DFT results

compound; symmetry; case; method; lowest optical phonon frequency at Γ (imaginary shown as negative) [cm-1]
orthorhombic GeSi3O8; Pmmm, #47; shear strain of +2.25% between the [001] and [100] directions; PBE; 189.7
fluorite-type cobalt disilicide; -; -; GFN1-xTB (tight binding); 307.5